Computed values

AuCs₂H₅ (I4mm), Ba substitutional on Cs (Ba_Cs), 1/8 substitution; DFT-HSE06; computed widest band gap in the vicinity of the Fermi level 1.784 eV; computed E_gap (HOMO-LUMO) 0.000 eV
TiZr₂Si₂ (P4/mbm); DFT-PBEsol; density of states within about 0.4 eV of the Fermi energy 0.844 states/eV per atom
Bi₂Pd₃S₂ (I2₁3), neutral Pd vacancy defect (Vac_Pd), 28-atom supercell, elemental reference states; DFT-PBEsol; formation enthalpy 1.06 eV
Mo₃Ta (P4/mmm), neutral Mo vacancy defect (Vac_Mo) (site 4 of 4), supercell of 32 atoms; DFT-r2SCAN (remark: doubtful: the result may have an error that comes from the set-up or the analysis); average nearest-neighbor outward relaxation at the defect site -0.019 angstrom
AuCu8 (I4/mmm); DFT-r2SCAN; volume per atom 12.2 Å3/atom
InAuLa (Pnma), (001) surface plane, film thickness 12.3 Å; DFT-r2SCAN; density of states within about 0.2 eV of the Fermi energy 0.572 states/eV per atom
InSc₂S (R3m), (11-20) surface plane, film thickness 7.0 Å; DFT-HSE06 (remark: doubtful: it includes the strain energy of another functional's geometry); surface formation energy 1.11 J m-2
MgPb2I6 (C2/m), sheet, 2 layers; HISS+SOC; computed band gap 2.66 eV